According to PBEsol on HSE06 geometries, a C dangling bond (backed by three Si) (charge 0; spin moment 1 μB; 0.9 Å into the 4H-SiC from the interface; nearest its centre are C at 0.0 Å, Si at 1.9 Å and Si at 1.9 Å) in a stack of SiO2/4H-SiC(11-20) stack (remark: atoms' shifts narrowly missed their lab check; one small model of the interface) has a defect-induced C 1s XPS binding energy shift in the initial-state approximation, averaged over 3 atoms located 3.1 Å from the center of the defect of 0.00 eV, an initial-state contribution to the defect-induced C 1s binding-energy shift of an atom 3.2 Å from the defect's center of -0.01 eV, an initial-state contribution to the defect-induced O 1s binding-energy shift of an atom 3.2 Å from the defect's center of -0.05 eV, an initial-state contribution to the defect-induced Si 2p binding-energy shift of an atom 3.2 Å from the defect's center of -0.02 eV and an initial-state contribution to the defect-induced Si 2p binding-energy shift of an atom 3.3 Å from the defect's center of -0.03 eV.